## Ir2TaAl in P4/mmm
r²SCAN results
mean atomic volume: 14.6 Å³/atom

## IrLi<sub>5</sub>O<sub>4</sub> in C2/m
r²SCAN results
absolute value of the spin moment μ<sub>S</sub> at the Ir site (SOC included): 0.88 μB